Relaxed structures from a DFT study of acetic acid adsorbed on hydroxylated monoclinic ZrO2(-111), with 2.3 terminal OH, 2.3 bridging OH and 2.3 H2O per nm²

They can include metastable forms and reference structures, such as a clean host or a free molecule. Learned potentials proposed many of the starting structures, and made any amorphous part.

A slab (C2H28O86Zr36), relaxed in r2SCAN+rVV10 with the first 54 atoms held:
152
Lattice="11.9703 0 0 -4.9808 11.1149 0 0 0 32" pbc="T T F"
H 5.86 0.413 5.001
H 0.212 4.119 5
H 6.529 7.819 5
H 2.756 1.686 5.136
H 9.077 5.382 5.142
H 3.428 9.094 5.138
O 3.111 2.58 5.241
H 2.304 3.185 5.204
O -2.541 6.278 5.242
H 8.622 6.88 5.203
O 3.781 9.988 5.242
H 2.974 10.592 5.203
O 6.649 0.411 5.551
O 0.999 4.117 5.552
O 7.317 7.815 5.551
H 7.423 2.475 5.791
H 1.771 6.178 5.792
H -3.879 9.885 5.791
O 7.936 3.178 6.227
O 2.284 6.881 6.227
O -3.366 10.587 6.227
O 10.723 0.509 6.805
O 5.073 4.215 6.805
O -0.578 7.92 6.805
O 4.259 0.51 6.94
O -1.391 4.214 6.941
O 4.928 7.92 6.941
Zr 9.599 2.321 7.351
Zr 3.822 2.596 7.441
Zr 3.949 6.026 7.35
Zr -1.828 6.301 7.441
Zr -1.702 9.731 7.35
Zr 4.492 10.006 7.441
O 8.315 0.715 7.514
O 2.665 4.42 7.515
O -2.986 8.125 7.513
Zr 6.312 0.16 7.612
O 1.773 2 7.566
Zr 0.662 3.865 7.612
O 8.094 5.705 7.568
Zr 6.982 7.569 7.612
O 2.442 9.41 7.565
Zr 0.514 0.441 7.912
Zr 6.833 4.146 7.912
Zr 1.183 7.851 7.912
O 5.869 2.146 8.228
O 0.219 5.851 8.228
O 6.539 9.556 8.228
O -0.573 2.288 8.497
O 5.747 5.994 8.497
O 0.096 9.698 8.497
O 8.567 3.174 8.825
O 2.917 6.88 8.825
O -2.733 10.584 8.825
O 3.771 2.884 9.491
O -1.884 6.577 9.494
O 4.439 10.304 9.496
O 6.675 0.197 9.881
O 1.016 3.902 9.89
O 7.342 7.608 9.877
O 6.54 4.036 10.046
O 0.89 7.739 10.045
O 0.219 0.339 10.051
Zr 5.52 2.038 10.398
Zr -0.137 5.746 10.399
Zr 6.185 9.459 10.403
O 4.255 0.453 10.671
Zr -0.266 2.35 10.712
O -1.399 4.161 10.7
Zr 6.063 6.048 10.654
O 4.917 7.869 10.657
Zr 0.414 9.751 10.657
O 9.732 1.738 10.843
Zr 8.589 3.554 10.849
O 4.082 5.437 10.826
Zr 2.941 7.262 10.84
O -1.569 9.141 10.81
Zr -2.713 10.956 10.832
Zr 8.473 0.143 11.084
Zr 2.824 3.852 11.065
Zr -2.835 7.565 11.07
O 1.797 1.85 11.434
O 8.103 5.558 11.446
O 2.455 9.262 11.442
O 7.316 1.999 11.614
O 1.657 5.699 11.621
O -3.995 9.417 11.604
O 4.573 3.003 11.976
O -1.063 6.736 11.977
O 5.246 10.426 11.991
O 6.049 6.392 12.681
O 0.4 10.055 12.693
O -0.244 2.65 12.764
O 8.91 3.612 13.039
O 3.248 7.302 12.987
O -2.391 11.001 12.988
O 8.089 0.013 13.23
O 2.469 3.727 13.218
O -3.193 7.473 13.197
Zr 1.528 1.715 13.54
Zr 7.793 5.466 13.581
Zr 2.169 9.144 13.586
Zr 2.006 5.707 13.833
O 5.665 1.451 13.932
Zr 7.671 2.001 13.856
O 6.558 3.881 13.93
O -0.011 5.149 13.95
O 6.329 8.864 13.925
Zr -3.642 9.422 13.879
O 0.277 0.184 14.048
Zr 4.517 3.288 14.019
Zr -1.145 7.02 14.012
O 0.936 7.565 14.011
Zr 5.185 10.704 14.049
Zr 5.034 7.281 14.158
Zr -0.6 10.974 14.163
Zr -1.345 3.619 14.266
O 9.719 1.607 14.486
O 4.039 5.381 14.549
O -2.414 5.48 14.632
O -1.587 9.082 14.565
O 3.279 1.667 14.676
O 3.921 9.075 14.68
O 0.641 2.832 15.315
O 6.702 6.436 15.261
O 1.075 10.136 15.27
H 1.09 3.705 15.63
H 7.222 7.159 15.672
H 1.591 10.847 15.692
O 7.309 1.734 15.915
O 1.647 5.143 15.888
O -3.994 8.975 15.908
H 0.26 2.343 16.152
O 5.219 3.306 16.234
H 6.018 2.691 16.26
H 5.592 4.196 16.318
H 0.264 6.263 16.304
O -0.456 6.942 16.263
H 6.603 9.909 16.293
O 5.791 10.489 16.269
O 10.181 3.535 16.418
H 2.459 5.102 16.404
H 0.001 7.789 16.361
H 8.097 1.801 16.463
H -3.205 8.955 16.458
H 11.041 0.22 16.678
O -0.552 1.883 17.275
C 10.442 2.681 17.32
H 8.692 3.302 18.412
C 9.534 2.623 18.517
H 9.188 1.597 18.66
H 10.11 2.884 19.406

A slab (C2H28O86Zr36), relaxed in r2SCAN+rVV10 with the first 54 atoms held:
152
Lattice="11.9703 0 0 -4.9808 11.1149 0 0 0 32" pbc="T T F"
H 5.86 0.413 5.001
H 0.212 4.119 5
H 6.529 7.819 5
H 2.756 1.686 5.136
H 9.077 5.382 5.142
H 3.428 9.094 5.138
O 3.111 2.58 5.241
H 2.304 3.185 5.204
O -2.541 6.278 5.242
H 8.622 6.88 5.203
O 3.781 9.988 5.242
H 2.974 10.592 5.203
O 6.649 0.411 5.551
O 0.999 4.117 5.552
O 7.317 7.815 5.551
H 7.423 2.475 5.791
H 1.771 6.178 5.792
H -3.879 9.885 5.791
O 7.936 3.178 6.227
O 2.284 6.881 6.227
O -3.366 10.587 6.227
O 10.723 0.509 6.805
O 5.073 4.215 6.805
O -0.578 7.92 6.805
O 4.259 0.51 6.94
O -1.391 4.214 6.941
O 4.928 7.92 6.941
Zr 9.599 2.321 7.351
Zr 3.822 2.596 7.441
Zr 3.949 6.026 7.35
Zr -1.828 6.301 7.441
Zr -1.702 9.731 7.35
Zr 4.492 10.006 7.441
O 8.315 0.715 7.514
O 2.665 4.42 7.515
O -2.986 8.125 7.513
Zr 6.312 0.16 7.612
O 1.773 2 7.566
Zr 0.662 3.865 7.612
O 8.094 5.705 7.568
Zr 6.982 7.569 7.612
O 2.442 9.41 7.565
Zr 0.514 0.441 7.912
Zr 6.833 4.146 7.912
Zr 1.183 7.851 7.912
O 5.869 2.146 8.228
O 0.219 5.851 8.228
O 6.539 9.556 8.228
O -0.573 2.288 8.497
O 5.747 5.994 8.497
O 0.096 9.698 8.497
O 8.567 3.174 8.825
O 2.917 6.88 8.825
O -2.733 10.584 8.825
O 3.77 2.896 9.49
O -1.874 6.603 9.493
O 4.44 10.298 9.49
O 6.672 0.197 9.873
O 1.026 3.908 9.882
O 7.343 7.609 9.883
O 0.219 0.331 10.046
O 0.89 7.743 10.047
O 6.539 4.043 10.052
Zr 5.518 2.043 10.394
Zr -0.132 5.75 10.399
Zr 6.19 9.449 10.396
O -1.4 4.162 10.647
O 4.246 0.455 10.651
Zr -0.257 2.345 10.656
Zr 6.061 6.055 10.699
O 4.92 7.865 10.66
Zr 0.409 9.753 10.65
O 9.739 1.734 10.836
Zr 8.588 3.559 10.841
Zr 2.949 7.262 10.848
O -1.566 9.141 10.841
Zr -2.715 10.961 10.844
O 4.086 5.441 10.853
Zr 8.47 0.154 11.063
Zr 2.819 3.852 11.074
Zr -2.833 7.556 11.077
O 1.787 1.851 11.438
O 8.114 5.567 11.438
O 2.453 9.268 11.436
O 7.31 2 11.599
O 1.671 5.716 11.616
O -3.998 9.404 11.616
O 4.56 2.99 11.974
O -1.084 6.689 11.989
O 5.238 10.406 11.98
O -0.245 2.709 12.685
O 6.071 6.399 12.733
O 0.413 10.108 12.683
O 8.927 3.604 12.993
O -2.395 11.011 13.002
O 3.3 7.364 13.053
O 8.119 0.052 13.21
O 2.441 3.728 13.224
O -3.178 7.457 13.234
Zr 1.507 1.749 13.576
Zr 7.825 5.449 13.575
Zr 2.147 9.175 13.558
Zr 2.044 5.731 13.849
O 0.238 0.187 13.901
O 5.667 1.448 13.948
Zr 7.668 2.023 13.858
O 6.575 3.868 13.912
O 0.913 7.604 13.886
Zr -3.639 9.423 13.871
Zr 4.516 3.289 14.012
O 0.041 5.174 13.999
Zr -1.128 7.005 14.03
O 6.302 8.877 14.016
Zr 5.197 10.751 14.007
Zr -1.264 3.589 14.159
Zr -0.613 10.988 14.162
Zr 5.049 7.273 14.3
O 4.084 5.314 14.449
O 9.724 1.682 14.549
O -1.586 9.084 14.552
O 3.258 1.678 14.694
O -2.369 5.391 14.684
O 3.881 9.199 14.761
O 6.822 6.367 15.245
O 0.397 2.699 15.276
O 1.062 10.129 15.27
H 0.925 3.379 15.724
H 1.566 10.848 15.695
H 7.298 7.017 15.782
O 7.325 1.727 15.918
O 1.787 5.599 15.928
O -3.955 9.252 15.942
H 3.636 9.191 16.147
O 5.224 3.327 16.233
O -0.378 7.081 16.236
O 5.89 10.75 16.231
H 11.199 0.539 16.337
H 6.024 2.722 16.273
H 5.579 4.224 16.319
H 0.448 6.51 16.276
H -0.052 7.991 16.296
H 6.715 10.167 16.265
H 2.631 5.572 16.391
H 8.118 1.716 16.461
O 4.545 7.131 16.536
H -3.155 9.266 16.474
O 3.462 8.978 17.175
C 3.955 7.811 17.401
H 2.789 6.74 18.784
C 3.749 7.264 18.775
H 4.531 6.55 19.019
H 3.699 8.067 19.507

A slab (C2H28O86Zr36), relaxed in r2SCAN+rVV10 with the first 54 atoms held:
152
Lattice="11.9703 0 0 -4.9808 11.1149 0 0 0 32" pbc="T T F"
H 5.86 0.413 5.001
H 0.212 4.119 5
H 6.529 7.819 5
H 2.756 1.686 5.136
H 9.077 5.382 5.142
H 3.428 9.094 5.138
O 3.111 2.58 5.241
H 2.304 3.185 5.204
O -2.541 6.278 5.242
H 8.622 6.88 5.203
O 3.781 9.988 5.242
H 2.974 10.592 5.203
O 6.649 0.411 5.551
O 0.999 4.117 5.552
O 7.317 7.815 5.551
H 7.423 2.475 5.791
H 1.771 6.178 5.792
H -3.879 9.885 5.791
O 7.936 3.178 6.227
O 2.284 6.881 6.227
O -3.366 10.587 6.227
O 10.723 0.509 6.805
O 5.073 4.215 6.805
O -0.578 7.92 6.805
O 4.259 0.51 6.94
O -1.391 4.214 6.941
O 4.928 7.92 6.941
Zr 9.599 2.321 7.351
Zr 3.822 2.596 7.441
Zr 3.949 6.026 7.35
Zr -1.828 6.301 7.441
Zr -1.702 9.731 7.35
Zr 4.492 10.006 7.441
O 8.315 0.715 7.514
O 2.665 4.42 7.515
O -2.986 8.125 7.513
Zr 6.312 0.16 7.612
O 1.773 2 7.566
Zr 0.662 3.865 7.612
O 8.094 5.705 7.568
Zr 6.982 7.569 7.612
O 2.442 9.41 7.565
Zr 0.514 0.441 7.912
Zr 6.833 4.146 7.912
Zr 1.183 7.851 7.912
O 5.869 2.146 8.228
O 0.219 5.851 8.228
O 6.539 9.556 8.228
O -0.573 2.288 8.497
O 5.747 5.994 8.497
O 0.096 9.698 8.497
O 8.567 3.174 8.825
O 2.917 6.88 8.825
O -2.733 10.584 8.825
O 3.77 2.895 9.49
O -1.874 6.603 9.493
O 4.44 10.298 9.491
O 6.672 0.197 9.873
O 1.026 3.907 9.882
O 7.343 7.608 9.884
O 0.219 0.33 10.046
O 0.89 7.742 10.046
O 6.539 4.043 10.052
Zr 5.518 2.042 10.394
Zr -0.132 5.75 10.399
Zr 6.19 9.449 10.396
O -1.4 4.162 10.648
O 4.246 0.455 10.652
Zr -0.257 2.345 10.656
Zr 6.061 6.055 10.698
O 4.92 7.865 10.66
Zr 0.408 9.753 10.65
O 9.739 1.733 10.836
Zr 8.588 3.559 10.841
Zr 2.949 7.262 10.848
O -1.566 9.141 10.84
Zr -2.715 10.961 10.845
O 4.086 5.441 10.852
Zr 8.47 0.154 11.063
Zr 2.819 3.851 11.073
Zr -2.833 7.556 11.077
O 1.787 1.851 11.438
O 8.114 5.567 11.438
O 2.452 9.268 11.436
O 7.31 1.999 11.599
O 1.67 5.715 11.615
O -3.998 9.404 11.617
O 4.56 2.99 11.974
O -1.084 6.691 11.989
O 5.238 10.406 11.98
O -0.246 2.706 12.685
O 6.071 6.398 12.733
O 0.412 10.106 12.683
O 8.926 3.603 12.993
O -2.395 11.01 13.002
O 3.299 7.363 13.052
O 8.119 0.052 13.21
O 2.44 3.727 13.223
O -3.179 7.457 13.234
Zr 1.507 1.749 13.577
Zr 7.824 5.449 13.575
Zr 2.147 9.174 13.558
Zr 2.043 5.73 13.848
O 0.238 0.186 13.904
O 5.667 1.447 13.947
Zr 7.668 2.022 13.858
O 6.575 3.867 13.913
O 0.914 7.603 13.89
Zr -3.64 9.422 13.871
Zr 4.516 3.288 14.012
O 0.04 5.174 13.996
Zr -1.128 7.005 14.03
O 6.302 8.876 14.015
Zr 5.196 10.75 14.007
Zr -1.264 3.588 14.159
Zr -0.613 10.987 14.162
Zr 5.048 7.272 14.299
O 4.083 5.313 14.448
O 9.724 1.681 14.55
O -1.586 9.083 14.553
O 3.258 1.677 14.694
O -2.369 5.391 14.684
O 3.881 9.197 14.76
O 6.82 6.368 15.246
O 0.397 2.702 15.276
O 1.062 10.13 15.27
H 0.925 3.384 15.721
H 1.566 10.848 15.694
H 7.297 7.021 15.78
O 7.323 1.726 15.918
O 1.784 5.585 15.926
O -3.957 9.246 15.942
H 3.63 9.188 16.148
O 5.223 3.327 16.233
O -0.378 7.076 16.237
O 5.887 10.744 16.233
H 11.196 0.533 16.341
H 6.023 2.721 16.273
H 5.577 4.224 16.319
H 0.446 6.503 16.276
H -0.049 7.985 16.297
H 6.712 10.16 16.266
H 2.629 5.554 16.387
H 8.117 1.715 16.461
O 4.535 7.126 16.535
H -3.157 9.261 16.475
O 3.444 8.969 17.172
C 3.931 7.798 17.395
H 2.737 6.709 18.739
C 3.695 7.238 18.758
H 4.473 6.524 19.013
H 3.624 8.032 19.497

A slab (C2H28O86Zr36), relaxed in r2SCAN+rVV10 with the first 54 atoms held:
152
Lattice="11.9703 0 0 -4.9808 11.1149 0 0 0 32" pbc="T T F"
H 5.86 0.413 5.001
H 0.212 4.119 5
H 6.529 7.819 5
H 2.756 1.686 5.136
H 9.077 5.382 5.142
H 3.428 9.094 5.138
O 3.111 2.58 5.241
H 2.304 3.185 5.204
O -2.541 6.278 5.242
H 8.622 6.88 5.203
O 3.781 9.988 5.242
H 2.974 10.592 5.203
O 6.649 0.411 5.551
O 0.999 4.117 5.552
O 7.317 7.815 5.551
H 7.423 2.475 5.791
H 1.771 6.178 5.792
H -3.879 9.885 5.791
O 7.936 3.178 6.227
O 2.284 6.881 6.227
O -3.366 10.587 6.227
O 10.723 0.509 6.805
O 5.073 4.215 6.805
O -0.578 7.92 6.805
O 4.259 0.51 6.94
O -1.391 4.214 6.941
O 4.928 7.92 6.941
Zr 9.599 2.321 7.351
Zr 3.822 2.596 7.441
Zr 3.949 6.026 7.35
Zr -1.828 6.301 7.441
Zr -1.702 9.731 7.35
Zr 4.492 10.006 7.441
O 8.315 0.715 7.514
O 2.665 4.42 7.515
O -2.986 8.125 7.513
Zr 6.312 0.16 7.612
O 1.773 2 7.566
Zr 0.662 3.865 7.612
O 8.094 5.705 7.568
Zr 6.982 7.569 7.612
O 2.442 9.41 7.565
Zr 0.514 0.441 7.912
Zr 6.833 4.146 7.912
Zr 1.183 7.851 7.912
O 5.869 2.146 8.228
O 0.219 5.851 8.228
O 6.539 9.556 8.228
O -0.573 2.288 8.497
O 5.747 5.994 8.497
O 0.096 9.698 8.497
O 8.567 3.174 8.825
O 2.917 6.88 8.825
O -2.733 10.584 8.825
O 3.767 2.889 9.494
O -1.881 6.594 9.491
O 4.436 10.285 9.489
O 6.675 0.187 9.874
O 1.026 3.904 9.882
O 7.333 7.605 9.886
O 0.224 0.337 10.045
O 0.893 7.738 10.049
O 6.538 4.045 10.05
Zr 5.522 2.036 10.387
Zr -0.135 5.748 10.399
Zr 6.186 9.45 10.396
O 4.253 0.451 10.656
Zr -0.26 2.346 10.654
O -1.402 4.165 10.656
Zr 6.056 6.053 10.71
O 4.92 7.865 10.704
Zr 0.413 9.743 10.655
O 9.733 1.742 10.823
Zr 8.581 3.565 10.839
O 4.079 5.43 10.834
O -1.566 9.141 10.825
Zr -2.709 10.963 10.84
Zr 2.946 7.245 10.86
Zr 8.472 0.158 11.059
Zr 2.819 3.849 11.08
Zr -2.835 7.558 11.069
O 1.791 1.859 11.452
O 8.1 5.571 11.452
O 2.468 9.245 11.458
O 7.306 2.007 11.592
O 1.657 5.702 11.623
O -3.993 9.407 11.602
O 4.576 2.985 11.976
O -1.084 6.709 11.977
O 5.255 10.447 11.962
O -0.251 2.699 12.684
O 0.408 10.078 12.682
O 6.017 6.33 12.757
O 8.905 3.598 12.991
O -2.39 10.991 12.985
O 3.283 7.258 13.09
O 8.112 0.071 13.185
O 2.505 3.759 13.249
O -3.182 7.459 13.222
Zr 1.497 1.747 13.579
Zr 7.788 5.448 13.591
Zr 2.166 9.156 13.581
O 0.261 0.196 13.936
O 5.669 1.417 13.918
Zr 7.679 2.013 13.858
O 0.008 5.174 13.926
Zr 1.97 5.725 13.881
O 0.901 7.59 13.928
O 6.332 8.909 13.927
Zr -3.627 9.431 13.854
Zr 4.553 3.18 14.012
O 6.571 3.841 13.993
Zr -1.157 7.002 14.02
Zr 5.181 10.762 13.995
Zr -1.286 3.581 14.151
Zr -0.613 10.94 14.161
Zr 5.074 7.397 14.306
O 9.723 1.693 14.548
O -1.588 9.076 14.563
O 3.929 9.216 14.608
O 3.257 1.63 14.663
O 4.095 5.279 14.68
O -2.379 5.384 14.672
O 6.862 6.465 15.22
O 0.402 2.736 15.26
O 1.079 10.126 15.259
H 0.91 3.437 15.705
H 4.144 5.27 15.679
H 7.347 7.159 15.699
H 1.594 10.85 15.668
O 7.34 1.598 15.897
O 1.653 5.465 15.936
O -3.981 9.144 15.914
O -0.457 7 16.232
O 5.875 10.737 16.223
H 11.257 0.498 16.317
H 6 2.517 16.309
O 5.119 2.983 16.257
H 0.346 6.388 16.266
H -0.091 7.889 16.339
H 6.648 10.1 16.27
H 8.137 1.572 16.436
O 4.652 7.436 16.418
H -3.186 9.149 16.456
H 2.373 5.484 16.58
H 5.13 3.768 16.83
O 4.343 5.417 17.29
C 4.772 6.594 17.368
H 6.54 7.078 18.4
C 5.466 7.069 18.608
H 5.174 8.093 18.834
H 5.273 6.406 19.448

A slab (C2H28O86Zr36), relaxed in r2SCAN+rVV10 with the first 54 atoms held:
152
Lattice="11.9703 0 0 -4.9808 11.1149 0 0 0 32" pbc="T T F"
H 5.86 0.413 5.001
H 0.212 4.119 5
H 6.529 7.819 5
H 2.756 1.686 5.136
H 9.077 5.382 5.142
H 3.428 9.094 5.138
O 3.111 2.58 5.241
H 2.304 3.185 5.204
O -2.541 6.278 5.242
H 8.622 6.88 5.203
O 3.781 9.988 5.242
H 2.974 10.592 5.203
O 6.649 0.411 5.551
O 0.999 4.117 5.552
O 7.317 7.815 5.551
H 7.423 2.475 5.791
H 1.771 6.178 5.792
H -3.879 9.885 5.791
O 7.936 3.178 6.227
O 2.284 6.881 6.227
O -3.366 10.587 6.227
O 10.723 0.509 6.805
O 5.073 4.215 6.805
O -0.578 7.92 6.805
O 4.259 0.51 6.94
O -1.391 4.214 6.941
O 4.928 7.92 6.941
Zr 9.599 2.321 7.351
Zr 3.822 2.596 7.441
Zr 3.949 6.026 7.35
Zr -1.828 6.301 7.441
Zr -1.702 9.731 7.35
Zr 4.492 10.006 7.441
O 8.315 0.715 7.514
O 2.665 4.42 7.515
O -2.986 8.125 7.513
Zr 6.312 0.16 7.612
O 1.773 2 7.566
Zr 0.662 3.865 7.612
O 8.094 5.705 7.568
Zr 6.982 7.569 7.612
O 2.442 9.41 7.565
Zr 0.514 0.441 7.912
Zr 6.833 4.146 7.912
Zr 1.183 7.851 7.912
O 5.869 2.146 8.228
O 0.219 5.851 8.228
O 6.539 9.556 8.228
O -0.573 2.288 8.497
O 5.747 5.994 8.497
O 0.096 9.698 8.497
O 8.567 3.174 8.825
O 2.917 6.88 8.825
O -2.733 10.584 8.825
O 3.77 2.896 9.49
O -1.874 6.603 9.493
O 4.44 10.298 9.491
O 6.672 0.198 9.873
O 1.026 3.908 9.882
O 7.343 7.609 9.883
O 0.219 0.331 10.046
O 0.89 7.743 10.047
O 6.539 4.043 10.052
Zr 5.518 2.043 10.395
Zr -0.132 5.75 10.399
Zr 6.19 9.449 10.396
O -1.4 4.162 10.647
O 4.246 0.455 10.651
Zr -0.256 2.345 10.656
Zr 6.061 6.055 10.698
O 4.92 7.866 10.66
Zr 0.409 9.754 10.65
O 9.74 1.733 10.836
Zr 8.588 3.559 10.841
Zr 2.949 7.262 10.848
O -1.566 9.142 10.841
Zr -2.715 10.961 10.844
O 4.086 5.441 10.853
Zr 8.47 0.154 11.063
Zr 2.82 3.852 11.074
Zr -2.832 7.556 11.076
O 1.787 1.852 11.438
O 8.114 5.567 11.437
O 2.452 9.269 11.436
O 7.31 1.999 11.599
O 1.671 5.716 11.616
O -3.998 9.405 11.617
O 4.56 2.99 11.975
O -1.084 6.689 11.989
O 5.238 10.406 11.981
O -0.245 2.708 12.685
O 6.072 6.399 12.733
O 0.413 10.109 12.683
O 8.927 3.603 12.993
O -2.395 11.012 13.002
O 3.3 7.364 13.053
O 8.119 0.052 13.21
O 2.442 3.729 13.225
O -3.178 7.457 13.234
Zr 1.507 1.75 13.577
Zr 7.826 5.449 13.573
Zr 2.147 9.175 13.558
Zr 2.044 5.732 13.85
O 0.238 0.187 13.902
O 5.667 1.449 13.949
Zr 7.668 2.023 13.858
O 6.575 3.868 13.911
O 0.912 7.605 13.884
Zr -3.64 9.423 13.87
Zr 4.516 3.29 14.013
O 0.041 5.174 13.998
Zr -1.128 7.006 14.03
O 6.301 8.877 14.017
Zr 5.196 10.751 14.008
Zr -1.264 3.589 14.159
Zr -0.613 10.989 14.162
Zr 5.049 7.272 14.3
O 9.725 1.681 14.549
O 4.084 5.315 14.453
O -1.587 9.085 14.552
O 3.258 1.679 14.694
O -2.368 5.391 14.683
O 3.879 9.198 14.763
O 6.825 6.367 15.243
O 0.397 2.7 15.276
O 1.062 10.13 15.27
H 0.925 3.38 15.725
H 1.566 10.85 15.693
H 7.3 7.017 15.78
O 7.325 1.728 15.918
O 1.781 5.605 15.926
O -3.955 9.249 15.943
H 3.631 9.186 16.143
O 5.226 3.331 16.233
O -0.381 7.081 16.234
O 5.891 10.748 16.233
H 11.2 0.538 16.338
H 6.025 2.725 16.274
H 5.581 4.228 16.317
H 0.447 6.511 16.274
H -0.056 7.991 16.298
H 6.718 10.166 16.265
H 2.618 5.592 16.402
H 8.119 1.717 16.461
O 4.57 7.142 16.54
H -3.153 9.264 16.472
O 3.472 8.981 17.178
C 4.008 7.836 17.414
C 3.95 7.356 18.826
H 3.905 6.27 18.854
H 4.872 7.667 19.323
H 3.11 7.8 19.354

A slab (C2H28O86Zr36), relaxed in r2SCAN+rVV10 with the first 54 atoms held:
152
Lattice="11.9703 0 0 -4.9808 11.1149 0 0 0 32" pbc="T T F"
H 5.86 0.413 5.001
H 0.212 4.119 5
H 6.529 7.819 5
H 2.756 1.686 5.136
H 9.077 5.382 5.142
H 3.428 9.094 5.138
O 3.111 2.58 5.241
H 2.304 3.185 5.204
O -2.541 6.278 5.242
H 8.622 6.88 5.203
O 3.781 9.988 5.242
H 2.974 10.592 5.203
O 6.649 0.411 5.551
O 0.999 4.117 5.552
O 7.317 7.815 5.551
H 7.423 2.475 5.791
H 1.771 6.178 5.792
H -3.879 9.885 5.791
O 7.936 3.178 6.227
O 2.284 6.881 6.227
O -3.366 10.587 6.227
O 10.723 0.509 6.805
O 5.073 4.215 6.805
O -0.578 7.92 6.805
O 4.259 0.51 6.94
O -1.391 4.214 6.941
O 4.928 7.92 6.941
Zr 9.599 2.321 7.351
Zr 3.822 2.596 7.441
Zr 3.949 6.026 7.35
Zr -1.828 6.301 7.441
Zr -1.702 9.731 7.35
Zr 4.492 10.006 7.441
O 8.315 0.715 7.514
O 2.665 4.42 7.515
O -2.986 8.125 7.513
Zr 6.312 0.16 7.612
O 1.773 2 7.566
Zr 0.662 3.865 7.612
O 8.094 5.705 7.568
Zr 6.982 7.569 7.612
O 2.442 9.41 7.565
Zr 0.514 0.441 7.912
Zr 6.833 4.146 7.912
Zr 1.183 7.851 7.912
O 5.869 2.146 8.228
O 0.219 5.851 8.228
O 6.539 9.556 8.228
O -0.573 2.288 8.497
O 5.747 5.994 8.497
O 0.096 9.698 8.497
O 8.567 3.174 8.825
O 2.917 6.88 8.825
O -2.733 10.584 8.825
O 3.767 2.889 9.494
O -1.881 6.594 9.49
O 4.436 10.285 9.489
O 6.675 0.187 9.874
O 1.026 3.904 9.882
O 7.333 7.605 9.886
O 0.224 0.337 10.045
O 0.893 7.738 10.049
O 6.538 4.045 10.05
Zr 5.522 2.036 10.387
Zr -0.135 5.748 10.399
Zr 6.186 9.45 10.396
O 4.253 0.451 10.656
Zr -0.26 2.346 10.654
O -1.402 4.165 10.656
Zr 6.056 6.053 10.71
O 4.92 7.865 10.704
Zr 0.413 9.743 10.655
O 9.733 1.742 10.823
Zr 8.581 3.565 10.84
O 4.079 5.43 10.834
O -1.566 9.141 10.825
Zr -2.709 10.963 10.84
Zr 2.946 7.245 10.86
Zr 8.472 0.158 11.059
Zr 2.819 3.849 11.08
Zr -2.835 7.558 11.068
O 1.791 1.859 11.452
O 8.1 5.571 11.452
O 2.468 9.245 11.458
O 7.306 2.007 11.592
O 1.657 5.701 11.623
O -3.993 9.407 11.602
O 4.576 2.985 11.976
O -1.084 6.709 11.977
O 5.255 10.447 11.962
O -0.251 2.699 12.684
O 0.409 10.078 12.681
O 6.017 6.33 12.757
O 8.905 3.598 12.991
O -2.39 10.991 12.985
O 3.283 7.258 13.09
O 8.112 0.071 13.185
O 2.505 3.759 13.249
O -3.182 7.459 13.222
Zr 1.497 1.747 13.579
Zr 7.788 5.448 13.591
Zr 2.166 9.156 13.581
O 0.261 0.196 13.936
O 5.669 1.417 13.918
Zr 7.679 2.013 13.859
O 0.009 5.174 13.927
Zr 1.97 5.725 13.882
O 0.901 7.591 13.927
O 6.333 8.909 13.927
Zr -3.627 9.431 13.854
Zr 4.553 3.18 14.012
O 6.571 3.841 13.993
Zr -1.157 7.002 14.02
Zr 5.181 10.762 13.995
Zr -1.286 3.581 14.151
Zr -0.613 10.94 14.161
Zr 5.074 7.397 14.306
O 9.724 1.693 14.548
O -1.588 9.076 14.563
O 3.929 9.216 14.607
O 3.257 1.629 14.663
O 4.095 5.279 14.68
O -2.378 5.384 14.672
O 6.863 6.466 15.219
O 0.402 2.736 15.26
O 1.079 10.126 15.259
H 0.91 3.435 15.706
H 4.142 5.269 15.679
H 7.348 7.162 15.696
H 1.594 10.85 15.669
O 7.34 1.598 15.898
O 1.654 5.469 15.936
O -3.981 9.142 15.913
O -0.457 7.002 16.231
O 5.875 10.736 16.223
H 11.257 0.496 16.317
H 6 2.516 16.309
O 5.118 2.983 16.257
H 0.347 6.391 16.266
H -0.092 7.891 16.34
H 6.649 10.099 16.27
H 8.137 1.571 16.436
O 4.652 7.433 16.417
H -3.187 9.149 16.456
H 2.374 5.491 16.581
H 5.128 3.766 16.831
O 4.346 5.415 17.291
C 4.79 6.588 17.361
H 6.597 6.982 18.355
C 5.528 7.048 18.58
H 5.304 8.092 18.788
H 5.311 6.415 19.437
